formula; symmetry; case; theory; remark; result
Hg3Cr; I4/mmm; -; HSE06 hybrid DFT; not the ground state; "density of states within about 0.4 eV of the Fermi level 0.330 states/eV per atom; highest zone-centre vibration of the computed cell 114.5 cm⁻¹; largest spin moment on one atom 4.463 μB"
BiZnBaNa; F-43m; -; MACE-MPA-0 (machine-learned potential); -; bulk modulus 22 GPa
IrMnHfGe; F-43m; constrained to the TiMnIrGe lattice; DFT-LDA; -; "shear modulus (Hill average) 124.8 GPa; Young's modulus (Hill average) 335.9 GPa; elastic constant C11 539.3 GPa; elastic constant C12 274.6 GPa; elastic constant C44 120.0 GPa"
IrRbSbO6; P312; applied [11-20]–[0001] shear of +3.6%; r2SCAN meta-GGA; -; net magnetic moment 0.33 μB/atom